| formula | symmetry | system | method | result |
|---|---|---|---|---|
| monoclinic VTaTi2C4 | C2/m | -3% biaxial strain parallel to (001) | PW91 | mean density of states in a window of roughly ±0.2 eV centred on EF 0.353 states/eV per atom |
| monoclinic Cu7InO4 | C2/m | -1% axial strain in the [001] direction | HSE06+D4 | computed bandgap 1.34 eV |